With r2SCAN, we obtain for sodium incorporated on the carbon sublattice in silicon carbodiimide nitride in Aea2 (remark: this charge state isn't settled) a d$_{NN}$(Na–N) at q = 0 of 2.27 Å, a displacement of Na from the lattice site in charge state 0 of 2.51 Å, a d$_{NN}$(Na–N) at q = -1 of 2.31 Å, a displacement of Na from the lattice site in charge state -1 of 2.19 Å, a d$_{NN}$(Na–N) at q = -3 of 2.32 Å and a displacement of Na from the lattice site in charge state -3 of 2.22 Å.

Calculations on the ligand transfer F* + TiCl4 → Cl* + TiFCl3, which hands Cl to a top Ga atom (originally bonded to 3 F and 2 O) on fluorinated β-Ga$_2$O$_3$(010) with 11.6 F/nm² (1.37 nm² cell) with rev-vdW-DF2//r²SCAN+rVV10 (remark: r2SCAN+rVV10 missed its lab check on barriers; a higher saddle may lie on the way; a lower path may exist; the saddle may be that of another motion; the surface is metastable, as it has a lower form) yield an intrinsic activation energy (relative to the adsorbed reactant) of 0.49 eV, a transition state energy with respect to the separated reactants of -0.65 eV, a reverse activation energy from the adsorbed products of 0.82 eV and an effective barrier including desorption, defined as the largest rise from any state to a later state of 0.88 eV.

With r2SCAN, we obtain for Si on N's site in wurtzite AlN in P63mc (net spin 3 μB at charge +2 and 2 μB at charge +1) (remark: the spin is unsure; such energies were too low in their lab check) a vertical optical emission energy, conduction band to defect, charge +2 before capture of 3.05 eV, an E$_{opt}$ (vertical), electron photoionization to the conduction band from charge +1 of 4.44 eV, a vertical emission energy for radiative capture of a hole by the defect in charge state +1 of 0.46 eV and an optical ionization energy (vertical) for hole detrapping from charge +2 of 1.86 eV.

Calculations on a Ga atom (bonded to 4 O at 1.83 to 1.88 Å) in amorphous InGaZnO4 of low density (4.75 g/cm³) (defect-free, quenched sample 4) with LAK on r²SCAN geometries (remark: such values missed their lab check; a learned potential made the glass) yield a ⁷¹Ga C_Q of 15.5 MHz.